gaseous RhF(NH2), name: amidofluororhodium by ωB97X-D3(BJ) (remark: a ground state's spin is unsure) -> distance between Rh and F 1.884 Å, distance between Rh and N 1.912 Å, F–Rh–N angle 172 deg
pre-reaction complex of the gas-phase ligand exchange RhF₆ + SiH₂Cl₂ → RhClF₅ + SiH₂ClF, S = 3/2 by ωB97X-D3(BJ) -> rhodium–fluorine distance for the bond that the reaction cleaves 2.13 Å, Mayer bond index of the Rh-F bond that the reaction cleaves 0.25, silicon–chlorine distance for the bond that the reaction cleaves 2.06 Å, Mayer bond index of the Si-Cl bond that the reaction cleaves 1.07, Rh–Cl separation for the bond created by the reaction 4.01 Å, Mayer bond order (MBO) of the Rh–Cl bond created during the reaction 0.00
gaseous RhF(OH)⁻, triplet, anion of: fluoro(hydroxo)rhodium by ωB97X-D3(BJ) -> distance between Rh and F 1.962 Å, distance between Rh and O 1.961 Å, F–Rh–O angle 179 deg